First-principles data

Compound	Space group	Functional	Result	measured
tetragonal InBa2AgO4	P4/mmm	HSE06	calculated VBM–CBM gap 2.50 eV	-
orthorhombic BaMg2B2O6	Fddd	r²SCAN	formation enthalpy -2.87 eV atom⁻¹	-
rhombohedral La2BaO4	R-3m	r²SCAN	formation enthalpy -3.42 eV atom⁻¹	-
SrAuAs	P63/mmc	HSEsol	volume per atom 24.0 A^3/atom	-
rhombohedral BaLiN	R-3m	rev-vdW-DF2	formation enthalpy -0.48 eV atom⁻¹	-
tetragonal WVO4	I41md	r²SCAN+U	mass per unit volume 7.57 g/cm^3; total density of states (TDOS) at E_F 0.069 per eV per atom	-
wurtzite-stannite CdLi2GeS4	-	r²SCAN+rVV10	formation enthalpy -1.00 eV atom⁻¹	-
trigonal Ga3Rh4Ru2V3	P-3m1	r²SCAN	maximum on-site magnetic moment 1.44 μB; magnetization 0.29 T; magnitude of the spin polarization at the Fermi level 93 %; min(E_non-FM) − E_FM 15.5 meV per magnetic atom	-
monoclinic AuI2Cl	Cm	r²SCAN+rVV10	formation enthalpy -0.12 eV atom⁻¹	-
tetragonal BiGd4O4Br	P42/mmc	r²SCAN+rVV10	formation enthalpy -3.08 eV atom⁻¹	-
tetragonal FeMnCs2O4	I-4	r²SCAN+U	formation enthalpy -1.77 eV atom⁻¹	-
tetragonal SbF3	P4/mbm	r²SCAN+D4	formation enthalpy -2.43 eV atom⁻¹	SbF3 (orthorhombic, Ama2): formation enthalpy -915.5 kJ/mol (298 K)
CaPbCl4	I41/amd	a fit to the RPA's screening (on r²SCAN's bands)	reciprocal screening length 1.25 Å⁻¹	-
Li2PdO2	I4/mmm	r²SCAN	maximum on-site magnetic moment 0.31 μB; magnetization 0.23 T; magnitude of the spin polarization at the Fermi level 3 %; min(E_non-FM) − E_FM 4 meV per magnetic atom	-
cubic SnNiMnLi	F-43m	r²SCAN	mass per unit volume 7.00 g/cm^3; cohesive energy 3.50 eV atom⁻¹; total density of states (TDOS) at E_F 0.251 per eV per atom	-
tetragonal Ni2FeLiSb2	I-42d	r²SCAN	net magnetic moment μ 0.52 μB/atom	-